{"formula": "MoO2Cl2 adsorbed on the hydroxylated monoclinic HfO2 (001) surface (7.6 bridging OH/nm²)", "case": "not dissociated, surface concentration 0.95E14 cm-2", "xc": "RPA@PBEsol//r²SCAN+rVV10", "remark": "not checked against measurements", "adsorption energy, negative when adsorption is favourable [eV]": -1.81}
{"formula": "amorphous SiO2 with 4.1 OH per nm²", "case": "reaction Ru(PhEt)(Et-chd) → Ru(PhEt)* + Et-chd (Ru(PhEt)(Et-chd) = (1-ethyl-1,4-cyclohexadiene)(ethylbenzene)ruthenium) at a full inhibitor layer of acetic acid (bound by AcOH + OH* → C2H3O2* + H2O; 3.4 per nm²), less one molecule per cell,, 1.45 nm² cell, gas at 10 Pa", "xc": "transition-state theory on rev-vdW-DF2//r²SCAN+rVV10", "remark": "not checked against measurements; crowded by its periodic images; from a constrained structure, not a true saddle; one patch of a glass that a learned potential made; the constraint may raise the top; the slab has a lower form; the true top may be higher; with estimated vibrations", "Arrhenius E_a of the reaction from the adsorbed state at 250 °C [eV]": 2.63, "log10[k(250 °C)/s⁻¹] for the adsorbed precursor state reacting": -12.2}